Calculated properties

GGA-PBEsol predicts that the band of the wag of SiH2 bonded to two Si (mixed with the bend of SiH bonded to Cl and two Si; one mode per cell) at the reacting site before the step Cl* + H* → HCl(g) (with one atom from each of two neighbouring top atoms that aren't dimerised (SiH-Cl and SiH-H); each site atom also has an outer H) on Si(001)-2×1 with all other surface sites capped by H (slab model with a cell area of 2.4 nm²) (remark: not checked against measurements) has an IIR per cell (E ⊥ surface) of 0.0 km/mol.